crystal & symmetry & case & theory & remark & result \\
\hline
trigonal Mn₃Cr₂Te₈ & P3̄m1 & (101̄0) surface plane, terminated by 2 Te, with MnCr₂ beneath & r²SCAN+rVV10 & - & workfunction 5.18 eV \\
ZnGa2GeN4 & I-42m & Ga on Ge's site & r²SCAN with HSE06 band edges & further charges may be stable & number of unpaired electrons (q = 0) 1; number of unpaired electrons (q = -1) 0.00 \\
okayamalite (Ca₂SiB₂O₇) & - & substitutional F on the O site (FO), Wyckoff position 4e (0.36, 0.86, 0.75), at the chemical potential limit most favorable to the defect & r²SCAN with HSE06 band edges & - & ΔEf(q = +1) with the Fermi energy at the VBM -3.16 eV; ΔEf(q = 0) with the Fermi energy at the VBM 3.35 eV; ΔEf(q = -1) with the Fermi energy at the VBM 8.99 eV \\
Sc2TiO5 & Cmc21 & (100) surface, ending in Sc2TiO5 over Sc2TiO5, from the bulk band edges & HSE06 hybrid DFT & - & ionization energy 7.15 eV \\
tetragonal Mg₄VO₅ & I4/m & (310) surface plane, Mg₄VO₅-terminated, with Mg₄VO₅ beneath, from the bulk band edges & r²SCAN+U & - & ionization energy 2.40 eV \\
orthorhombic La₂CuGaSe₅ & Cmc2₁ & Cu-on-Ga antisite (CuGa), at the allowed chemical potentials that minimize its formation energy & r²SCAN+rVV10 with HSE06 band edges & further charges may be stable & formation energy for EF in the middle of the band gap 0.71 eV \\
tetragonal Ge₃O₄ & P4₂/mbc & substitutional Cl on the O site (ClO), at (x, y, z) = (0.33, 0.83, 0.25), Wyckoff 8g & r²SCAN with HSE06 band edges & - & ε(+1/0) − Ev 2.23 eV; Ec − ε(+1/0) 0.95 eV; ε(0/-1) − Ev 2.49 eV; Ec − ε(0/-1) 0.69 eV \\
InAl3As4 & P-43m & interstitial Al & HSE06 hybrid DFT & further charges may be stable & E_ZPL (electron capture, initial charge +2) 1.14 eV; reorganisation energy λ for electron capture by a centre of charge +2 0.41 eV; emission peak energy for radiative electron capture in charge state +2 0.73 eV; emission bandwidth at room temperature for electron capture by a center of charge +2 0.34 eV \\